Calculations on Mg$_{4}$Pt$_{3}$AuAl$_{2}$ (space group C2) with r2SCAN+SOC yield a mean atomic volume of 17.6 Å³ per atom.
With SG4, we obtain for MgCdCuInSe4 (space group Cm) a mean atomic volume of 25.5 Å³ per atom.
With r2SCAN, we obtain for LaPtGe$_{2}$Si (space group I4mm) a mean atomic volume of 19.6 Å³ per atom.
Calculations on CS2 (space group Cmce) (at 1.5 GPa) with PET-OMAD-S+D3(BJ) (machine-learned potential) (remark: doubtful: it relaxed to a cell whose proportions differ from the given one's by over 8%) yield a mean atomic volume of 20.2 Å³ per atom.